According to r2SCAN ΔSCF on r2SCAN+rVV10 geometries, a C atom (bonded to O and Mo, and to 2 Si and Ti of the surface; one of 2 alike) of intact adsorbed Mo(CO)6 on bare (001) surface of C54-TiSi₂ (surface coverage 0.64 nm⁻²) (remark: not checked against measurements; the thin slab distorts; the surface is metastable, as it has a lower form; at best metastable, as a reacted form is lower) has a C 1s core-level shift (work function of the adsorbate-free surface added) with respect to C bound to O and Mo in gaseous molybdenum hexacarbonyl of -5.48 eV, an initial-state part of the C 1s shift (relative to C bonded to O and Mo in gaseous hexacarbonylmolybdenum, after adding the adsorbate-free surface's work function) of -2.06 eV and a final-state (screening) part of the C 1s shift (relative to C bonded to O and Mo in gaseous hexacarbonylmolybdenum, after adding the adsorbate-free surface's work function) of -3.42 eV. According to HSE06 ΔSCF on r2SCAN+rVV10 geometries, a C atom (bonded to 2 H, C and I) of intact adsorbed EtI on hydroxyl-covered monoclinic ZrO₂(1̄11) with a bridging OH density of 4.5 × 10¹⁴ cm⁻² (surface coverage 0.75 nm⁻²) (remark: not checked against measurements) has a core-level C 1s binding-energy shift (relative to C bonded to 2 H, C and I in gaseous EtI) of -0.89 eV. At the HSE06 ΔSCF on r2SCAN geometries level, a vacancy of Si next to interstitial F in 4H-SiC (P63mc) (4H polytype, charge -3, on the Si site with 4 C at 1.88 to 1.89 Å, atom: C with 3 Si at 1.76 to 1.77 Å, 2.5 Å from the defect) (remark: such values missed their lab check) shows a C 1s binding energy shift with respect to the corresponding site in the pristine bulk of -3.22 eV and a C 1s XPS chemical shift vs. the mean of all carbon sites in the defect-free crystal of -3.24 eV. According to HSE06 ΔSCF on r2SCAN+rVV10 geometries, a C atom (in C4H10Al; bonded to 2 H, C and Al, and to Al of the surface) of reacted AlEt3 (split into C4H10Al (on Al and N) and C2H5 (on Al)) on clean AlN(101̄0) (surface coverage 1.08 nm⁻²) (remark: not checked against measurements; other products may be lower) has a C 1s core-level shift vs. C bonded to 2 H, C and Al in gas-phase Al(C2H5)3 of -0.21 eV. At the RPBE ΔSCF on r2SCAN+rVV10 geometries level, a C atom (bonded to 2 F, and to 2 Ru of the surface) of intact adsorbed CF2 on Ru(0001)-(1×1)-H with H in all fcc hollows (surface coverage 0.99 nm⁻²) (remark: not checked against measurements; at best metastable, as a reacted form is lower; a bond of the surface opens) shows a C 1s BE shift from C with 2 bonded F neighbors in CF₂ vapor (WF of the adsorbate-free surface added) of -5.99 eV. At the r2SCAN ΔSCF on r2SCAN+rVV10 geometries level, a C atom (in C11H10Co2O5; bonded to O and Co, and to Pt of the surface; one of 3 alike) of the adsorbed product of the step CCTBA → CO* + C11H10Co2O5* (CCTBA dissociates at its Co-C bond) on clean (111) surface of platinum (surface coverage 0.94 nm⁻²) (remark: not checked against measurements; the program warned about the relaxation's electronic state; the product may have lower forms) shows a core-level C 1s binding-energy shift (relative to C bonded to O and Co in gaseous CCTBA, a mean over 6 such atoms, after adding the adsorbate-free surface's work function) of -1.69 eV, an initial-state part of the C 1s shift (relative to C bonded to O and Co in gaseous CCTBA, a mean over 6 such atoms, after adding the adsorbate-free surface's work function) of 0.95 eV and a final-state (screening) part of the C 1s shift (relative to C bonded to O and Co in gaseous CCTBA, a mean over 6 such atoms, after adding the adsorbate-free surface's work function) of -2.64 eV. According to r2SCAN ΔSCF on r2SCAN+rVV10 geometries, a C atom (in a molecule with no bond to the surface; bonded to 3 H and Ga; C-Ga 1.88 Å) of intact adsorbed GaMe3 on clean β-Si₃N₄(101̄0) surface (surface coverage 0.76 nm⁻²) (remark: not checked against measurements; partly dissociated, with a bond stretched by over 18%; at best metastable, as a reacted form is lower; less sure, as electrons probably drifted into a level that the hole pulls down) has a C 1s core-level shift relative to C bonded to 3 H and Ga in gas-phase GaMe3 of 0.85 eV and a final-state effect on the carbon 1s binding-energy shift relative to carbon bonded to 3 H and Ga in gas-phase trimethylgallium of -1.57 eV. According to PBEsol ΔSCF on r2SCAN+rVV10 geometries, a C atom (bonded to 3 H and Si; one of 3 alike) of intact adsorbed SiMe3(NMe2) on clean In₀.₅Ga₀.₅As(110) (surface coverage 0.69 nm⁻²) (remark: not checked against measurements; the alloy is an ordered stand-in) has a ΔEB(C 1s) relative to C bound to one Si and 3 H in gaseous (CH3)3SiN(CH3)2 of -0.28 eV. At the PBEsol ΔSCF on r2SCAN+rVV10 geometries level, a C atom (in C5H5F3O2; bonded to O and 2 C, and to C of the surface) of reacted trifluoroacetylacetone (enol) (turned into C6H8F3O2 (with CH3 from the slab, on Si)) on α-cristobalite SiO2(101) with 2.4 OSiMe3 and 2.4 OH per nm² (coverage 0.61 per nm²) (remark: not checked against measurements; one of several forms of this termination; other products may be lower) shows a core-level C 1s binding-energy shift (relative to C bonded to O and 2 C in gaseous Htfac, 1.24, 1.41 and 1.54 Å from its heavy neighbours) of -1.54 eV. At the RPBE ΔSCF on r2SCAN+rVV10 geometries level, a C atom (bonded to 3 H and C; one of 2 alike) of intact adsorbed AlMe2(OiPr) on TaN(100) (cubic, clean, distorted) (surface coverage 0.65 nm⁻²) (remark: not checked against measurements; the thin slab distorts; the surface is metastable, as it has a lower form; the slab is probably too thin, so it may be 0.4 eV off; the hole is probably overscreened in this small cell) shows a core-level C 1s binding-energy shift (relative to C bonded to 3 H and C in gaseous AlMe2(OiPr), after adding the adsorbate-free surface's work function) of -1.18 eV. At the PBEsol ΔSCF on r2SCAN+rVV10 geometries level, a C atom (in CHO2; bonded to H and 2 O) of reacted HCOOH (split into CHO2 (on Ga) and H (on N)) on clean GaN(101̄0) (surface coverage 1.01 nm⁻²) (remark: not checked against measurements; other products may be lower; less sure, as electrons probably drifted into a level that the hole pulls down) shows a ΔEb(C 1s) relative to the C site with bonds to H and 2 O in an isolated HCOOH molecule of -2.11 eV. According to RPBE ΔSCF on r2SCAN+rVV10 geometries, a C atom (in C4H12NSi; bonded to 3 H and C; one of 2 alike) of the adsorbed product of the step N-H* + SiH2(NEt2)2 → N-SiH2(NEt2)* + HNEt2 on fully NH-covered TiN(111), with NH on the N sites that continue the bulk lattice (surface coverage 1.08 nm⁻²) (remark: not checked against measurements; an idealized termination; the product may have lower forms; the hole is probably overscreened in this small cell; a charge-transfer final state, so the main line may lie higher) has a core-level C 1s binding-energy shift (relative to C bonded to 3 H and C in gaseous SiH2(NEt2)2, after adding the adsorbate-free surface's work function) of -1.58 eV.